DFT results

An O atom (neighbours In at 2.05 Å (which has 4 O), In at 2.10 Å (5 O), In at 2.14 Å (3 O); 2.82 Å from the defect) at an O vacancy holding one H (charge 0; as H on metal; the missing O was bonded to 2 In and 1 Ga; nearest metals Ga at 1.8 Å, In at 2.3 Å, Zn at 2.9 Å, In at 3.0 Å and Ga at 3.1 Å) in a-InGaZnO<sub>4</sub> (low density, 4.75 g/cc) was studied in r²SCAN (remark: not checked against measurements; a learned potential made the glass; this form is never the stable one in HSE06), where its ¹⁷O isotropic hfcc equals -110 MHz, its smallest-magnitude ¹⁷O A-tensor principal component equals -96.0 MHz, its intermediate-magnitude ¹⁷O A-tensor principal component equals -97.0 MHz and its largest-magnitude principal value of the ¹⁷O hyperfine tensor equals -137 MHz.